{"formula": "TiSiC2", "sg": "R3m", "case": "R3m order with 12% unlike pairs", "xc": "PET-OMAD-S (machine-learned potential)", "heat of formation [eV/atom]": -0.1}
{"formula": "HgTlN3O6", "sg": "R3", "xc": "vdW-DF-cx", "remark": "doubtful: it includes the strain energy of another functional's geometry", "heat of formation [eV/atom]": -0.5}
{"formula": "orthorhombic CdMnSSe", "sg": "No. 25", "xc": "r²SCAN", "remark": "doubtful: it includes the strain energy of another functional's geometry", "heat of formation [eV/atom]": -0.9}
{"formula": "tetragonal ordered Si0.5Ge0.5", "sg": "No. 119", "xc": "PET-MAD-S 1.6 (machine-learned potential)", "heat of formation [eV/atom]": 0.4}
{"formula": "Ru2NiAgAl6", "sg": "Amm2", "xc": "r²SCAN", "heat of formation [eV/atom]": -0.5}
{"formula": "orthorhombic ordered VW0.5Mo0.5S4", "sg": "No. 44", "xc": "OFR2", "remark": "doubtful: it includes the strain energy of another functional's geometry", "heat of formation [eV/atom]": -1.0}
{"formula": "cubic LaSi3", "sg": "No. 221", "xc": "GGA-PBEsol", "heat of formation [eV/atom]": -0.3}
{"formula": "tetragonal ordered Cd0.25Hg0.75Te", "sg": "No. 121", "xc": "GGA-PBEsol", "heat of formation [eV/atom]": -0.2}
{"formula": "triclinic C12H12F12", "sg": "No. 2", "xc": "SCAN", "remark": "doubtful: it includes the strain energy of another functional's geometry", "heat of formation [eV/atom]": -0.9}
{"formula": "triclinic ZnAg2SiTe3S", "sg": "No. 1", "xc": "HSE06", "heat of formation [eV/atom]": -0.4}
{"formula": "rhombohedral Hf2Mo2C3", "sg": "No. 166", "xc": "RPA@r2SCAN", "heat of formation [eV/atom]": -0.3}
{"formula": "monoclinic ScHf2NbC4", "sg": "No. 10", "xc": "r²SCAN", "heat of formation [eV/atom]": -1.0}